Simulation summary

DD-PBE0 on HSE06 geometries run on hexagonal La2O3 (P-3m1), N on O's site next to a vacancy of O, charge 0, spin 1/2, on the O site with 6 La at a mean 2.73 Å and the O site with 4 La at a mean 2.39 Å, about Cs symmetry, nucleus: La with 1 N at 2.33 Å and 5 O at 2.33 to 2.84 Å, 4.09 Å from the atom with the most spin, mean of 2 alike (remark: the isotropic part lacks core polarization) finished: isotropic hyperfine constant a_iso of ¹³⁹La = 109 MHz, lanthanum-139 axial hyperfine parameter b (with A∥ = a + 2b) = 18.6 MHz
HSE06 (partly with r2SCAN force constants) + T-matrix and Boltzmann transport run on MgO (Fm-3m), Pd on Mg's site, neutral, 2 unpaired electrons (remark: the same calculation in r2SCAN missed its lab check; leaves out scattering by the defect's spin or reorientation) finished: defect concentration giving Δκ_L/κ_L,0 = −10% at room temperature = 2.7e+19 cm⁻³, defect concentration giving Δκ_L/κ_L,0 = −50% at room temperature = 4.9e+20 cm⁻³